Calculated properties

Crystal	Space group	Method	Result
TlGdW$_{2}$O$_{8}$	#15	r2SCAN	valence-band separation E$_{v1}$ − E$_{v2}$ within the VBM spin channel 0.08 eV
Cs4CeSm3S8	R-3m	r2SCAN+rVV10	valence-band separation E$_{v1}$ − E$_{v2}$ within the VBM spin channel 1.97 eV; depth of the opposite-spin valence-band top below the VBM 1.95 eV
Rb2MnHf2Se6	C2/m	r2SCAN+rVV10	valence-band separation E$_{v1}$ − E$_{v2}$ within the VBM spin channel 0.06 eV
C$_{10}$H$_{10}$FeN$_{4}$O$_{10}$	#2	r2SCAN+rVV10	valence-band separation E$_{v1}$ − E$_{v2}$ within the VBM spin channel 2.96 eV; depth of the opposite-spin valence-band top below the VBM 1.40 eV